DFT results

PBEsol predicts that RhNi₃ intermetallic (space group P6₃/mmc) has a magnetization M of 0.8 μB/atom.
r2SCAN predicts that a Si dopant on a C site (SiC) in Lu₃TlC (lutetium thallium carbide) (space group Pm-3m) (sublattice concentration 1/8) has a substitution energy E_sub of 2.6 eV.
r2SCANh gives Cd7S6Se (space group R3m) a theoretical largest energy gap near the Fermi level of 1.755 eV and a theoretical gap between the highest occupied and lowest unoccupied levels of 1.755 eV.
PBEsol predicts that the (110) surface of CoPt4 (space group I4/m) (8.6 Å film) has a nearest-neighbor distance averaged over all atoms of 2.605 Å, a film thickness (nucleus to nucleus) of 7.369 Å and a separation of the closest pair of atoms of 2.577 Å.
PBEsol gives the (11-20) surface of MgZnIn intermetallic (space group P-6m2) (11.6 Å thick) a work function of 4.1 eV.
PBEsol gives SrCuS₂ (strontium copper sulfide) (space group Cmcm) a theoretical VBM–CBM gap of 0.0 eV.
PBEsol predicts that VMo4Si3 (space group I4/mcm) has a theoretical VBM–CBM gap of 0.0 eV.
r2SCAN gives the (100) surface of HfTa2Al2 (space group P4/mbm) (10.7 Å film) a surface energy σ of 2.7 J m⁻².